Simulation summary

DFT (PBEsol) gives Lu3AlO6 in R-3 (along: 0 0 1) a theoretical tensile strength of 26.7 GPa and an ε at σ_max in tension of 20 %.
DFT (r2SCAN) predicts that La3Si2 in P4/mbm (along: 1 0 0) has a theoretical tensile strength of 8.37 GPa and an ε at σ_max in tension of 16 %.